CdInAsS (R3m), copper substitutional on cadmium (Cu_{Cd}), substitution level 1/7 by LDA (remark: doubtful: it includes the strain energy of another functional's geometry) → substitution energy E_sub 1.14 eV